First-principles data

Within transition-state theory on optB88-vdW//r²SCAN+rVV10, the reaction C4H10O3P* + H2O → BuPO3H2 + OH* at a full inhibitor layer of butylphosphonic acid (bound by BuPO3H2 → PC4H10O3* + ½ H2; 5.4 per nm²) on pristine W(110) (1.48 nm² supercell, gas pressure 10 Pa) (remark: r2SCAN+rVV10 missed its lab check on layers' densities and losses; other bonds change too) is found to have a log10 of the rate constant of the reverse reaction in s⁻¹ at 250 °C of 10.7, an Arrhenius activation energy for desorption of the gaseous product at 250 °C of 1.05 eV and a common logarithm of k_des in s⁻¹ for the volatile product at 250 °C of 12.7.